Calculated properties

With optB86b-vdW, we obtain for ZnSe (zinc selenide) in P4/nmm, No. 129 an enthalpy of formation of -0.52 eV atom⁻¹. As measured, ZnSe (F-43m) has a formation enthalpy of -0.8447 eV/atom (298 K).
With r2SCAN, we obtain for the Sc-Zr-Ni compound ScZr5Ni3 in Fmmm, No. 69 an enthalpy of formation of -0.29 eV atom⁻¹.
With r2SCAN, we obtain for La3Cu2O4Se2 in I4/mmm, No. 139 an enthalpy of formation of -2.50 eV atom⁻¹.
Calculations on TaAlSi in Cmcm with r2SCAN yield an enthalpy of formation of -0.35 eV atom⁻¹.